DFT results

Cu3Al2GaSe6 (C2) / GAM / mean electron mass: 0.20 electron masses